Compound  Symmetry  Method  Formation enthalpy [eV/atom]
trigonal AgLiB2C2  P-3m1  PBE  -0.01